When PdPt5Ag2 in Immm (+1.6% uniaxial strain along [001]) is calculated with r2SCAN, the electronic DOS in a window of about ±0.2 eV centered on the Fermi energy is 0.858 states/eV per atom, the energy difference ΔE with respect to the unstrained lattice is 1.807 meV per atom and the stress along the uniaxial loading direction (positive for tension) is 2.300 GPa.
We ran EV93 on manganese germanide (Mn3Ge) in I4/mmm, tetragonal (under biaxial strain of -1% in the (100) plane) (remark: not the ground state) and found that its electronic DOS in a window of about ±0.2 eV centered on the Fermi energy is 0.546 states/eV per atom, its mean Fermi speed is 3.041 10⁵ m/s, its spin polarisation of the electronic states near the Fermi level is -29.48 % and its largest local spin magnetic moment μ_spin is 1.960 Bohr magnetons. As measured, unstrained Mn3Ge (D0_22, I4/mmm) has an ordered moment of 1.7 μB (for Mn, 298 K, composition Mn3.4Ge, site II, alternative solution).